{"compound": "bare Si(100)-p(2×2) with asymmetric dimers", "system": "reaction SiH(NMe2)3 → SiH(NMe2)2* + NMe2* (dissociative adsorption), 1.18 nm² supercell", "method": "r²SCAN+rVV10", "transition-state shift in the cell's outward dipole with respect to the surface before the reaction step [e Å]": 1.16, "Hirshfeld partial charge of the reacting N at the TS [e]": -0.10}
{"compound": "β-Si3N4(0001) slab covered with 6.0 F/nm² and 6.0 NH/nm²", "system": "etch step (*N)SiF3 + H(g) → *NH + SiF3(g) (H• breaking the last Si-N back bond, from the N side; once the site has reacted with 2 HF), 1.50 nm² surface cell", "method": "r²SCAN+rVV10", "outward surface dipole change per cell from before to after the step, with any gas-phase product removed [e Å]": 0.26}
{"compound": "Si0.5Ge0.5(100)(2×1) with two H per dimer (one on each atom)", "system": "etch step (*Si)Ge(OH)3 + H2O(g) → *SiH + Ge(OH)4(g) (H2O breaking the last Ge-Si back bond; once the site has reacted with 2 H2O), initial d(Ge-O) = 1.78, 1.79, 1.80 Å and d(Ge-Si) = 2.39 Å at the reacting Ge, 2.39 Å bond broken, cell area 1.22 nm²", "method": "r²SCAN+rVV10", "remark": "one random arrangement of the alloy", "difference in outward supercell dipole between the transition state and the starting surface (TS minus surface) [e Å]": 0.15, "Hirshfeld charge of the reacting Si in the TS [e]": -0.08, "Hirshfeld charge of the reacting Ge in the TS [e]": 0.62, "Hirshfeld charge of the reacting O in the TS [e]": -0.15, "Hirshfeld charge of the reacting H in the TS [e]": 0.07}
{"compound": "hydroxylated monoclinic ZrO2(001) with 7.5 bridging OH per nm²", "system": "etch step *Zr + *OH + HF(g) + HF(g) → *Zr-F + HF(g) + H2O(g) (HF turning OH into H2O, with a second HF as the proton's relay), 1.07 nm² surface cell", "method": "r²SCAN+rVV10", "outward surface dipole change per cell from before to after the step, with any gas-phase product removed [e Å]": -0.17}
{"compound": "fluorinated wurtzite ZnO(0001), with 5.6 bridging F per nm²", "system": "etch step *ZnF + *O + HF(g) + H2O(g) → *ZnF-F + *O-H + H2O(g), where F is shared with Zn and Zn (HF splitting its H-F bond over ZnF and O, with H2O as the proton's relay), at a site with one O that starts bonded to Zn at 1.94, Zn at 2.01, Zn at 2.04 and Zn at 2.05 Å, 1.08 nm² cell", "method": "r²SCAN+rVV10", "remark": "the polar slab has an unscreened field; the saddle covers only a later part of the step", "difference in outward supercell dipole between the transition state and the starting surface (TS minus surface) [e Å]": -0.17}
{"compound": "non-crystalline SiO2 bearing 4.1 fluorine atoms per nm²", "system": "etch step (*O)3SiF + H2O(g) → (*O)2SiF(OH) + *OH (H2O breaking the Si-O back bond), Si site, starting coordination 1 F (1.56 Å) + 3 O (1.61, 1.62, 1.64 Å), rupture of the 1.62 Å bond, lateral cell area 1.45 nm²", "method": "r²SCAN+rVV10", "remark": "one patch of a glass that a learned potential made; one site of one small amorphous model; the surface is metastable, as it has a lower form", "difference in outward supercell dipole between the transition state and the starting surface (TS minus surface) [e Å]": 0.40, "dipole change Δμ per cell along the outward surface normal (adsorbed-product state minus starting surface) [e Å]": 0.08}
{"compound": "H-terminated Ge(100)-(2×1) (one H per dimer atom)", "system": "etch step F2(g) → F (on a further Ge and a further Ge) + F (on the site's neighbour Ge), with the surface's Ge-Ge parted (the first reaction of F2 near the Ge-Ge back bond of (*Ge)2(*GeH)GeF), 1.28 nm² surface cell", "method": "r²SCAN+rVV10", "dipole change Δμ per cell along the outward surface normal (adsorbed-product state minus starting surface) [e Å]": -0.07}
{"compound": "(110) face of InP with no preadsorbed species", "system": "etch step *PH + HF(g) → F (on 1 In) + *PH-H (HF splitting its H-F bond; once the site has reacted with 1 HF), 1.47 nm² surface cell", "method": "r²SCAN+rVV10", "dipole change Δμ per cell along the outward surface normal (adsorbed-product state minus starting surface) [e Å]": -0.01}